Computed values

crystal	case	theory	remark	transition level above valence band of 4H-SiC (+2/+1) [eV]	transition level above valence band of 4H-SiC (+1/0) [eV]	transition level above valence band of 4H-SiC (0/-2) [eV]
C vacancy near the interface of SiO2 on the polar faces of 4H-SiC (model 3)	4H-SiC(000-1) C face against SiO2, interface 2, 5.8 Å into the 4H-SiC, 4 Si nearest neighbours	DFT (r2SCAN)	one site in one model; the same calculation in HSE06 missed its lab check	1.07	1.30	2.33